Task: estimate the DFT-r2SCAN result for the (112̄0) facet of Ba₄O₆Rh (R3̄c) (terminated by 2 Ba over 2 O).
Answer: surface energy 0.7 J/m2

Task: estimate the DFT-HSE06 result for Ga migration by the interstitial mechanism in AlAs (F-43m) (zinc-blende, charge +1).
Answer: migration barrier (in all three dimensions) 1.36 eV

Task: estimate the DFT-r2SCAN result for the (100) facet of G-phase Al₁₆Ni₇Ti₆ (terminated by a half layer of Ni over Ti).
Answer: work function 4.5 eV

Task: estimate the DFT-r2SCAN result for a randomly substituted solid solution of Al₁.₂₅Sc₀.₇₅O₃ (R3̄c).
Answer: volume 10 Å³/atom

Q: What does DFT-r2SCAN give for F migration by the interstitial mechanism in SrTiO3 (I4/mcm) (tetragonal, charge -1)?
A: The migration barrier (within the (1 1 0) plane) is 0.92 eV and the upper bound on the migration barrier (in all three dimensions) is 1.03 eV.

Task: estimate the r2SCAN with HSE06 band edges result for C at the O position (CO) in rutile HfO₂ (at the allowed chemical potentials that minimize its formation energy) (remark: further charges may be stable).
Answer: formation energy with Fermi level at valence band top (charge -2) 10.64 eV

Task: estimate the DFT-r2SCAN result for the (111̄) facet of Cu₂SSe₃SiZn (Cm) (terminated by Cu over Se and, on the other side, terminated by Se over Si).
Answer: mean surface energy 0.58 J/m² and mean tensile surface stress averaged over directions 0.5 N/m

Q: What does r2SCAN+U give for the (31-1) surface of Ca2Mn3O8 (C2/m) (ending in 2 O over Mn)?
A: The filled surface states above valence top is 0.55 eV, the empty surface states below conduction bottom is 0.11 eV and the tensile surface stress averaged over directions is 0.9 N/m.

Task: estimate the r2SCAN+rVV10 result for AlNiTe (R3m).
Answer: states at Fermi level with spin-orbit coupling 0.21 per eV per atom

Task: estimate the DFT-r2SCAN result for the (001) surface of FePS (P21/c) (ending in P over S).
Answer: work function 5.0 eV

Task: estimate the DFT-r2SCAN result for a neutral vacant Ga site (VGa) in Ga₃K (I4̄m2) (8i site at (0.31, 0, 0.39), Ga-rich conditions).
Answer: formation energy 1.1 eV

Task: estimate the DFT-r2SCAN result for the (100) surface of cotunnite-type SrH2 (Pnma) (ending in H over H and Sr, from the bulk band edges).
Answer: ionization energy 5.4 eV

Q: What does DFT-HSE06 give for Eu at the Sr position (EuSr) in Mg₃N₄SiSr (I4₁/a)?
A: The transition level above valence band (+1/0) is 1.13 eV, the transition level below conduction band (+1/0) is 2.64 eV, the transition level above valence band (0/-1) is 3.74 eV and the transition level below conduction band (0/-1) is 0.02 eV.

Task: estimate the DFT-HSE06 result for the (001) facet of La₂Mn₂O₃Se₂ (I4/mmm) (terminated by a half layer of Se over La, from the bulk band edges).
Answer: electron affinity 3.4 eV

Q: What does r2SCAN with HSE06 band edges give for a vacant Cu site (VCu) in Cu₂P₇ (C2/m) (Wyckoff 4i, at 0.38 0 0.21 in direct coordinates)?
A: The transition level above valence band (0/-1) is 0.04 eV and the transition level below conduction band (0/-1) is 1.24 eV.

Task: estimate the r2SCAN with HSE06 band edges result for F at the O position (FO) in BiO₃Sc (R3c).
Answer: transition level above valence band (+1/0) 3.44 eV, transition level below conduction band (+1/0) 0.85 eV, transition level above valence band (0/-1) 3.59 eV and transition level below conduction band (0/-1) 0.70 eV

Q: What does DFT-r2SCAN give for a neutral O vacancy in Pb2ZrTiO6 (P4mm) (site 4d at 0.26 0.26 0.35, O-rich)?
A: The unrelaxed formation energy is 5.65 eV and the change of net moment is 0.0 μB.

Q: What does r2SCAN+rVV10 give for a randomly substituted solid solution of Zr₀.₂₃₈Ti₀.₇₆₂Te₂ (P3̄m1)?
A: The formation energy is -0.9 eV/atom.

Q: What does DFT-r2SCAN give for Ta on W's site next to a vacancy of W in 2H-WSe2 (P63/mmc)?
A: The binding energy (positive if they attract) (Ta_W(-1) + v_W(0) → Ta_W–v_W(-1)) is 0.27 eV and the binding energy (positive if they attract) (Ta_W(-1) + v_W(-1) → Ta_W–v_W(-2)) is -0.09 eV.

Task: estimate the DFT-r2SCAN result for a randomly substituted solid solution of Fe₀.₅Mn₀.₅B₄ (Pnnm).
Answer: mean nearest neighbour distances (Fe–B) 2.14 Å and mean nearest neighbour distances (Mn–B) 2.14 Å

Q: What does r2SCAN+rVV10 give for a randomly substituted solid solution of Sb₀.₇₅Bi₀.₂₅Te (P3̄m1)?
A: The volume is 33 Å³/atom.

Q: What does DFT-r2SCAN give for a randomly substituted solid solution of Co₀.₇₅Cr₀.₂₅Si (P2₁3)?
A: The mean nearest neighbour distances (Co–Co) is 2.73 Å, the mean nearest neighbour distances (Co–Cr) is 2.75 Å, the mean nearest neighbour distances (Co–Si) is 2.38 Å, the mean nearest neighbour distances (Cr–Cr) is 2.65 Å and the mean nearest neighbour distances (Cr–Si) is 2.42 Å.

Task: estimate the DFT-r2SCAN result for the (103) facet of Fe₂Si₂Zr (I4/mmm) (terminated by Fe over Si).
Answer: tensile surface stress averaged over directions 0.9 N/m

Q: What does r2SCAN with HSE06 band edges give for O at the F position (OF) in AlF₅Sr (P2₁/c) (4e site (0.37, 0.01, 0.78))?
A: The unpaired electrons (charge +1) is 2, the unpaired electrons (charge 0) is 1 and the unpaired electrons (charge -1) is 0.00.

Task: estimate the DFT-r2SCAN result for the (001) facet of GeNV₃ (Cmcm) (terminated by V over N and, on the other side, terminated by VGe over V).
Answer: mean surface energy 2.22 J/m² and mean tensile surface stress averaged over directions 4.1 N/m

Task: estimate the DFT-HSE06 result for the (101) facet of AsBeLi (P4/nmm) (terminated by Li over Be, from the bulk band edges).
Answer: electron affinity 2.0 eV

Task: estimate the r2SCAN with HSE06 band edges result for S at the Se position (SSe) in BiRhSe (P2₁3) (at the allowed chemical potentials that minimize its formation energy).
Answer: formation energy with Fermi level at valence band top (charge 0) 0.11 eV

Task: estimate the DFT-r2SCAN result for the (110) facet of Al₃Ni₅ (Cmmm) (terminated by NiAl over Ni).
Answer: work function 4.5 eV

Task: estimate the DFT-HSE06 result for the (010) facet of alpha-O₇Si₂Y₂ (terminated by O (out of 3 O) over O, 2 O (out of 3 O) and Si, from the bulk band edges).
Answer: electron affinity 1.9 eV

Q: What does DFT-HSE06 give for the (101̄) facet of Al₃CaLaO₇ (P2₁) (terminated by O over CaAlO, from the bulk band edges)?
A: The electron affinity is 1.7 eV.

Q: What does DFT-r2SCAN give for a self-trapped electron polaron in Ag₂B₂S₃Se (C2) (remark: no self-trapped carrier was found)?
A: The trapping energy is 0.00 eV.

Task: estimate the DFT-r2SCAN result for the (101) surface of layered perovskite Sr2RuO4 (I4/mmm) (ending in O over Sr and, on the other side, ending in Sr over O).
Answer: mean surface energy 1.30 J/m² and mean tensile surface stress averaged over directions 1.1 N/m